First-principles data

When Mo4Se5Te3 [No. 156] is calculated with PBE+D3(BJ) (remark: doubtful: the gap is so narrow that the bands may be inverted), the conduction-band effective mass is 0.56 m_e.

We ran GGA-PBEsol on TlRbNiF4 [I4mm] (remark: doubtful) and found that its conduction-band effective mass is 1.56 m_e.